Calculated properties

At the r2SCAN+rVV10 level, one Y atom on free-standing monolayer 1T-PtS2 with two S vacancies, one in each face and as close as they can be (where it lands, in a periodic sheet of 46 atoms) shows a highest filled level relative to the vacuum (on the atom's side) of -5.33 eV and a lowest empty level relative to the vacuum (on the atom's side) of -4.82 eV.

At the r2SCAN+rVV10 level, an Ta adatom on a free-standing 1H-MoS2 monolayer with a single top-side S vacancy, biaxially stretched by 2% (where it lands from above, in a periodic sheet of 80 atoms) shows a highest filled level relative to the vacuum (on the atom's side) of -4.87 eV and a lowest empty level relative to the vacuum (on the atom's side) of -4.55 eV.

At the HSE06+rVV10 on r2SCAN+rVV10 geometries level, individual Cd atom on a free-standing 1H-WS2 membrane with a defect cut from its upper face by removing one W and three S atoms bonded to it (where it lands from above, in a periodic sheet of 77 atoms) shows a highest filled level relative to the vacuum (on the atom's side) of -5.78 eV and a lowest empty level relative to the vacuum (on the atom's side) of -4.77 eV.

At the r2SCAN+rVV10 level, single Nb atom on freestanding monolayer 1H-WS2 with an O_S substitutional defect in the upper face (where it lands from above, in a periodic sheet of 81 atoms) shows a highest filled level relative to the vacuum (on the atom's side) of -4.22 eV and a lowest empty level relative to the vacuum (on the atom's side) of -3.91 eV.

At the HSE06+rVV10 on r2SCAN+rVV10 geometries level, isolated Li atom on free-standing monolayer 1H-MoS2 stretched biaxially by 6%, with two closest-spaced S vacancies on opposite faces (where it lands, in a periodic sheet of 79 atoms) shows a highest filled level relative to the vacuum (on the atom's side) of -5.81 eV and a lowest empty level relative to the vacuum (on the atom's side) of -4.96 eV.

According to HSE06+rVV10 on r2SCAN+rVV10 geometries, 1T-HfSe2 monolayer, free-standing, with one top-side Se point vacancy and one Ca atom (where it lands from above, in a periodic sheet of 47 atoms) (remark: the spin state depends on the k-mesh) has a highest filled level relative to the vacuum (on the atom's side) of -4.32 eV and a lowest empty level relative to the vacuum (on the atom's side) of -4.06 eV.

According to HSE06+rVV10 on r2SCAN+rVV10 geometries, 1H-WS2 monolayer, free-standing, with two side-by-side S vacancies in the upper S plane and one Ca atom (where it lands from above, in a periodic sheet of 79 atoms) has a highest filled level relative to the vacuum (on the atom's side) of -4.76 eV and a lowest empty level relative to the vacuum (on the atom's side) of -3.76 eV.

At the r2SCAN+rVV10 level, isolated Pd atom on free-standing monolayer 1H-MoS2 stretched biaxially by 4%, with two closest-spaced S vacancies on opposite faces (where it lands, in a periodic sheet of 79 atoms) shows a highest filled level relative to the vacuum (on the atom's side) of -5.72 eV and a lowest empty level relative to the vacuum (on the atom's side) of -5.01 eV.

According to HSE06+rVV10 on r2SCAN+rVV10 geometries, single Pb atom on freestanding 1H-MoTe2 monolayer with one Te vacancy in the top Te layer (where it lands from above, in a periodic sheet of 62 atoms) has a highest filled level relative to the vacuum (on the atom's side) of -5.29 eV and a lowest empty level relative to the vacuum (on the atom's side) of -4.26 eV.

At the HSE06+rVV10 on r2SCAN+rVV10 geometries level, individual Ca atom on a free-standing 1H-WSe2 membrane with a defect cut from its upper face by removing one W and three Se atoms bonded to it (where it lands from above, in a periodic sheet of 77 atoms) shows a highest filled level relative to the vacuum (on the atom's side) of -5.21 eV and a lowest empty level relative to the vacuum (on the atom's side) of -4.34 eV.

According to r2SCAN+rVV10, one V atom on a free-standing 1H-WS2 monolayer with an S tetravacancy, two adjacent sites vacant in both the top and bottom faces (where it lands, in a periodic sheet of 77 atoms) has a highest filled level relative to the vacuum (on the atom's side) of -5.15 eV and a lowest empty level relative to the vacuum (on the atom's side) of -4.55 eV.

At the HSE06+rVV10 on r2SCAN+rVV10 geometries level, an Pt adatom on a free-standing 1H-MoS2 monolayer with a single top-side S vacancy, biaxially stretched by 4% (where it lands from above, in a periodic sheet of 80 atoms) shows a highest filled level relative to the vacuum (on the atom's side) of -6.07 eV and a lowest empty level relative to the vacuum (on the atom's side) of -4.87 eV.

At the HSE06+rVV10 on r2SCAN+rVV10 geometries level, lone scandium atom on a free-standing one-layer h-BN membrane with a 21.8° pentagon/heptagon tilt grain boundary of the N-N bonded type (where it lands from above, in a periodic sheet of 96 atoms) (remark: the cell has a second, opposite boundary) shows a highest filled level relative to the vacuum (on the atom's side) of -3.42 eV and a lowest empty level relative to the vacuum (on the atom's side) of -1.92 eV.

According to r2SCAN+rVV10, one Sr atom on free-standing monolayer 1H-WS2 with a vacancy of one W and all its six S neighbours (where it lands, in a periodic sheet of 74 atoms) has a highest filled level relative to the vacuum (on the atom's side) of -5.17 eV and a lowest empty level relative to the vacuum (on the atom's side) of -4.80 eV.